{"formula": "Pt2AuSn4", "case": "slab model of the (0001) surface, approximately 9 Å thick, indexed in the ordered unit cell, with Si on the outermost Sn sites", "xc": "MVS", "WF [eV]": 4.92}
{"formula": "CrMnAl2(1 1 0) surface", "sg": "P4mm, tetragonal", "case": "8.2-Å-thick slab", "xc": "optB86b-vdW", "WF [eV]": 4.72}
{"formula": "Zr3RuO(1 1 0) surface", "sg": "Cmcm, orthorhombic", "case": "6.3-Å-thick slab", "xc": "PBEsol", "WF [eV]": 3.13}
{"formula": "MgTi4O8(0 0 1) surface", "sg": "F-43m, cubic", "case": "12.6-Å-thick slab", "xc": "r2SCAN", "remark": "doubtful: the k-mesh, or the interpolation on it, may be too coarse", "WF [eV]": 3.22}
{"formula": "La3Y2Au3", "case": "slab model of the (001) surface, thickness: approx. 11 Å, indexing: ordered cell", "xc": "r2SCAN", "WF [eV]": 2.94}
{"formula": "Sr6RhSb2(10-10) surface", "sg": "P-62m, hexagonal", "case": "7.5-Å-thick slab", "xc": "r2SCAN", "WF [eV]": 2.53}
{"formula": "NbMoO4(1 0 0) surface", "sg": "I-4m2, tetragonal", "case": "7.9-Å-thick slab", "xc": "HSE12s+SOC", "WF [eV]": 3.93}
{"formula": "MoIrAl", "case": "slab model of the (001) surface, ~11 Å thick ({10-10} of the parent hexagonal lattice), outermost Al replaced by Ge", "xc": "HISS", "WF [eV]": 5.32}
{"formula": "Au2AgZn(1 1 0) surface", "sg": "P4/mmm, tetragonal", "case": "10.4-Å-thick slab", "xc": "rVV10", "remark": "doubtful", "WF [eV]": 4.80}
{"formula": "Hf4MnFe3(1 1 0) surface", "sg": "P4/mmm, tetragonal", "case": "11.0-Å-thick slab", "xc": "PBEsol", "WF [eV]": 4.39}
{"formula": "ZrAuGa(1 1 0) surface", "sg": "F-43m, cubic", "case": "4.4-Å-thick slab", "xc": "r2SCAN+SOC", "WF [eV]": 4.03}
{"formula": "HfPdAu2(0 0 1) surface", "sg": "Pmmn, orthorhombic", "case": "5.0-Å-thick slab", "xc": "HISS", "remark": "doubtful", "WF [eV]": 4.63}
{"formula": "NiGe", "case": "slab model of the (10-10) surface, thickness ≈ 10 Å, Ru substituted for the outermost Ni", "xc": "r2SCAN", "WF [eV]": 4.40}
{"formula": "Ti4AlSiN2(11-20) surface", "sg": "P-6m2, hexagonal", "case": "5.9-Å-thick slab", "xc": "r2SCAN", "WF [eV]": 3.53}
{"formula": "Th2Ge", "sg": "I4/mcm", "case": "(101) surface, 6.9 Å film", "xc": "r2SCAN+rVV10", "WF [eV]": 3.00}
{"formula": "CaRh2B2(0 1 0) surface", "sg": "Fddd, orthorhombic", "case": "6.9-Å-thick slab", "xc": "r2SCAN+SOC", "WF [eV]": 4.15}